First-principles data

When TaCrB in Pnma, #62 is calculated with DFT (r2SCAN), the formation energy is -0.5 eV atom⁻¹.